Computed values

Calculations on SiGeO4 (C2) with MS2 (remark: doubtful: it includes the strain energy of another functional's geometry) yield a mixing enthalpy with respect to Ibam SiO2 and Ibam GeO2 of 13.19 meV per atom.